Calculated properties

cubic dysprosia (Dy2O3) [No. 206], substitutional B impurity at the O site (B_O) by HSE06 hybrid DFT -> d_NN(B–Dy) at q = -3 2.28 Å, off-center displacement of B (charge state -3) 0.44 Å